Calculated properties

Within r2SCAN on r2SCAN+rVV10 geometries, intact adsorbed acetylacetone (enol) on Al₂O₃(11̄02) (α phase, hydroxylated, terminal OH: 4.1 nm⁻², bridging OH: 4.1 nm⁻²) (surface concentration Γ = 0.82 nm⁻²) (remark: at best metastable, as a reacted form is lower) is found to have an adsorption-induced vacuum level shift ΔE_vac (relative to the surface without adsorbate) of -0.78 eV.
Yttrium on the tin site in inverse spinel SnZn₂O₄ in P4₁22 was studied in HSE06, where its shortest Y–O bond length, q = +1 equals 2.16 Å, its displacement of Y from the lattice site in charge state +1 equals 0.26 Å, its shortest Y–O bond length, q = -1 equals 2.16 Å and its displacement of Y from the lattice site in charge state -1 equals 0.10 Å.